Calculated properties

| crystal | system | method | remark | result |
|---|---|---|---|---|
| gaseous GeHCl | name: chlorogermylene | binary-encounter-Bethe (BEB) theory on Hartree-Fock orbitals with an ωB97M-V threshold | not checked against measurements | electron energy at the peak of the ionization cross section 60 eV |
| SiH₂I₂ adsorbed on OH-terminated amorphous InGaZnO₄ (6.9 OH nm⁻²) | adsorbed as the whole molecule, 0.86 per square nanometre | r²SCAN+rVV10 | one small patch, and a learned potential made the glass; the surface is metastable, as it has a lower form; at best metastable, as a reacted form is lower in r2SCAN+rVV10 | net Bader charge on the adsorbate 0.08 e; vacuum level shift on adsorption 0.41 eV |
| a-TiO₂ slab with 4.1 surface OH per nm² | bis(ethylcyclopentadienyl)ruthenium adsorbed on a full inhibitor layer of 3-hexyne (bound by hexyne + H* → C6H11*; 2.7 per nm²), less one molecule per cell,, 1.46 nm² periodic slab, gas held at 10 Pa | transition-state theory on r²SCAN+rVV10 | not checked against measurements; one patch of a glass that a learned potential made; with estimated vibrations | log10 of the equilibrium fractional coverage by the intact molecule, ignoring reactions (250 °C) -4.8 |
| NH₂/NH-terminated β-Si₃N₄(0001) (6.0 NH₂/nm², 6.0 NH/nm²) | etch step (*N)2(*NH)SiBr + HF(g) + H2O(g) → (*N)2(*NH)SiF + HBr(g) + H2O(g) (HF replacing Br, with H2O as the proton's relay), simulation box with 1.50 nm² in-plane area | HSE06-D3(BJ)//r²SCAN+rVV10 | r2SCAN+rVV10 missed its lab check on barriers; a higher saddle may lie on the way; the saddle covers only part of the step | activation barrier (from the adsorbed state) 1.63 eV; transition-state energy (relative to the separated reactants) 0.49 eV; reverse barrier (from the adsorbed products) 1.65 eV |
| lone Pb atom on a substrate-free pristine 1T-HfSe₂ single layer | - | RPBE on r²SCAN+rVV10 geometries | not checked against measurements; may not be converged; assumes that the spin changes freely | barrier to pass through the sheet from where it lands 3.84 eV |
| perovskite-type GdScO₃ | Pnma (No. 62), unstressed, pseudo-cubic axes ordered a ≤ b ≤ c | LDA | the same calculation in PBEsol on the r2SCAN+rVV10 structure missed its lab check | optical permittivity along a 4.68; optical permittivity along b 4.95; optical permittivity along c 4.95 |
| reaction Co(EtCp)2* → Co(cyclo[C(CHCH3)CHCHCHCH])(EtCp)* + H* on Al/Co-terminated CoAl(110) precovered with 1.9 CH3CH(CH2)CH3 per nm² | slab area 1.6 × 10⁻¹⁴ cm² per cell | rev-vdW-DF2 | this method missed its lab check on clean surfaces' barriers; the program warned about an electronic state; any barrier to entering the layer is left out | energy of the transition state relative to the gas-phase reactant -0.78 eV |
| isolated neutral He–Ar diatomic system | energetically most favorable electronic state identified | scalar-relativistic r²SCAN | - | highest occupied orbital energy (1.2 Å apart) -4.97 eV; highest occupied orbital energy (1.3 Å apart) -6.07 eV; highest occupied orbital energy (1.4 Å apart) -7.06 eV; highest occupied orbital energy (1.5 Å apart) -7.90 eV; highest occupied orbital energy (1.6 Å apart) -8.59 eV; highest occupied orbital energy (1.8 Å apart) -9.54 eV |
| amorphous MoO₃ slab with a surface OH density of 4.1 per nm², modeling the native oxide on molybdenum | butanethiol adsorbed, 1.46 nm² of surface per supercell | transition-state theory on optB88-vdW//r²SCAN+rVV10 | not checked against measurements; one patch of a glass that a learned potential made | Arrhenius activation energy of molecular desorption (250 °C) 0.91 eV; log10 of the rate constant of molecular desorption in s⁻¹ (150 °C) 6.8; log10 of the rate constant of molecular desorption in s⁻¹ (250 °C) 8.9; log10 of the rate constant of molecular desorption in s⁻¹ (350 °C) 10.3; log10 of the rate constant of molecular desorption in s⁻¹ (450 °C) 11.3 |
| Zn-Nb co-doped wurtzite GaN with 4.17% Zn and 2.08% Nb on the cation sites | fully relaxed, single Ga₄₅Zn₂NbN₄₈ SQS | PBEsol | not checked against measurements | electromechanical coupling kt² 1.6 % |
| Ti(HCl)NCl3 adsorbed on N/Ti-terminated TiN(100) | - | r²SCAN+rVV10//rev-vdW-DF2 | the same calculation in rev-vdW-DF2 missed its lab check; some starts fell apart, so it may be short-lived | formation energy (against Ti(s), HCl(g), NH3(g) and H2(g)) -7.76 eV |
| freestanding HfO₂ membrane with (111) faces and 5 cation layers, derived from the polar oIII polymorph (Pca2_1) | polarization along c, per 45 Å² cell: 2 H₂O on each side, 1 H⁺ removed from the positive side and added to the negative side | r²SCAN+rVV10 | not checked against measurements | mean bond length of OH bound to 2 cations (at the polarization's negative face) 2.19 Å; mean Bader charge of OH bound to 2 cations (at the polarization's negative face) -0.69 e; mean bond length of H2O bound to 1 cation (at the polarization's negative face) 2.28 Å; mean Bader charge of H2O bound to 1 cation (at the polarization's negative face) 0.03 e |